Simulation summary

* Pb$_{31}$VSe$_{32}$ [I4/mmm, #139]: r²SCAN+rVV10 bulk modulus B$_0$ 54 GPa
* Pd5HgSe [P4/mmm]: DFT-r2SCAN bulk modulus B$_0$ 146 GPa
* CsMn$_4$S$_8$ [R$\bar{3}$m, #166]: DFT-r2SCAN bulk modulus B$_0$ 24 GPa
* Co12NdB6 [R-3m]: DFT-r2SCAN bulk modulus B$_0$ 214 GPa